First-principles data

HSEsol run on HfIrGe (Pnma) finished: electronic density of states near the Fermi level (within about 0.4 eV) = 0.431 states/eV per atom
DFT-HSE06 run on (001)-oriented PtCuZn3 surface (C2/c, #15), 6.5 Å thin film finished: calculated band gap = 0.00 eV
SOGGA11 run on Ca2SnO4 (Pbam, #55), P incorporated on the O sublattice (4-fold site), 1/16 substitution finished: net spin magnetic moment per cell = 1 μ_B, largest on-site spin moment = 0.309 μ_B
DFT-r2SCAN run on SrCa2Pt9 (R-3m, #166) finished: unit-cell parameter a = 5.414 Å, unit-cell parameter c = 26.41 Å
rev-vdW-DF2 run on (11-20)-oriented IrNiSi4 surface (R-3m, #166), 7.8 Å thin film finished: electronic density of states near the Fermi level (within about 0.2 eV) = 0.405 states/eV per atom
DFT-PBEsol run on SrPdAuGa2 (Cmme, #67), Pt incorporated on the Pd sublattice, 1/6 substitution finished: unit-cell parameter a = 6.160 Å, cell parameter along the b axis = 6.187 Å, unit-cell parameter c = 10.59 Å, average distance from the dopant site to its 4 nearest neighbors = 2.507 Å, volumetric strain based on volume per atom = -0.073 %
r2SCAN+SOC run on Ni8PtSi3 (P-1), middle pair (remark: doubtful: it includes the strain energy of another functional's geometry) finished: pairwise interaction energy ΔE_int (positive = repulsive) = -0.364 eV
DFT-PBEsol run on Rh2O3(II)-type Al2O3, vanadium incorporated on the Al sublattice, with 6.25% vanadium finished: calculated E_gap (HOMO-LUMO) = 0.168 eV
r2SCAN+SOC run on Ta2NbV2N5 (P3m1, #156), W incorporated on the vanadium sublattice (site 1 of 2), 1/8 substitution finished: substitution energy E_sub = 1.49 eV
DFT-HSE06 run on LiH2OCl (Pmma, #51) finished: calculated maximum gap around the Fermi energy = 6.768 eV, calculated E_gap (HOMO-LUMO) = 6.768 eV
WC run on Rh5Si3 (Pbam), (010) surface, 15.2 Å film (remark: doubtful: it includes the strain energy of another functional's geometry) finished: specific surface energy = 2.23 J m-2
PET-OMat-S (machine-learned potential) run on A15 Ta3Pt, Al incorporated on the Pt sublattice, 1/8 substitution finished: substitution energy E_sub = 0.99 eV
LAK run on TaW4Mo3 (Pmmm, #47), neutral W vacancy (next to 4 Mo and 4 Ta), 32-site supercell, all Δμ = 0 relative to the elemental phases (remark: doubtful: it includes the strain energy of another functional's geometry) finished: defect formation enthalpy ΔH_f = 3.07 eV
DFT-r2SCAN run on ordered ZnSnP0.5As1.5 (C2, #5) finished: unit-cell parameter a = 13.01 Å, cell parameter along the b axis = 5.818 Å, unit-cell parameter c = 5.799 Å
DFT-r2SCAN run on cubic double perovskite Ba2UZnO6, vanadium incorporated on the U sublattice, 1/4 substitution finished: largest on-site spin moment = 0.042 μ_B
optB86b-vdW run on AgMn2AsTe4 (I-42m, #121) (remark: not the ground state; doubtful: it includes the strain energy of another functional's geometry) finished: ΔH_f = 0.12 eV/atom
DFT-PBEsol run on TaNbW2 (Fm-3m) finished: c44 = 67.41 GPa, ν (Hill average) = 0.357, v_L (polycrystal) = 4.747 km s⁻¹, S-wave velocity of the polycrystalline material = 2.236 km s⁻¹, θ_D^el = 294.3 K
MACE-MPA-0+D3(BJ) (machine-learned potential) run on O2I (P21/c, #14), neutral O vacancy (site 3 of 4), supercell size: 24 atoms, chemical potential limit: O-rich finished: defect formation enthalpy ΔH_f = 1.29 eV
DFT-r2SCAN run on Cu2ZnSiS3Se (Cm), Ag substituting for Cu, 1 in 8 finished: unit-cell parameter a = 7.549 Å, cell parameter along the b axis = 7.468 Å, unit-cell parameter c = 6.560 Å, average distance from the dopant site to its 4 nearest neighbors = 2.505 Å, volumetric strain based on volume per atom = 1.823 %
DFT-PBEsol run on HfNbTi2O8 (Immm, #71), neutral O vacancy (next to 1 Nb and 2 Ti), simulation box of 36 atoms finished: electronic density of states near the Fermi level (within about 0.4 eV) = 0.434 states/eV per atom, spin polarization ratio near the Fermi energy = 10.15 %, net spin magnetic moment per cell = 0.997 μ_B, largest on-site spin moment = 0.100 μ_B
PBEsol+DMFT run on ZrRhCuSi2 (F222, #22) finished: maximum long-time d-shell magnetic moment in the paramagnetic phase = 0.051 μ_B, largest instantaneous d-electron local moment = 1.130 μ_B, quasiparticle mass enhancement = 1.026
DFT-PBEsol run on MnFe2 (Fmmm, #69) finished: net spin moment = 1.65 μB per atom
r2SCAN+rVV10 run on ordered Ga0.5Al0.5Cl2 (P21/c, #14), O incorporated on the Cl sublattice (site 2 of 4), 1/16 substitution finished: substitution energy E_sub = -0.23 eV
optB88-vdW run on Ni7Zn3 (C2/m, #12) finished: electronic density of states near the Fermi level (within about 0.4 eV) = 1.113 states/eV per atom, spin polarization ratio near the Fermi energy = -17.05 %, largest on-site spin moment = 0.221 μ_B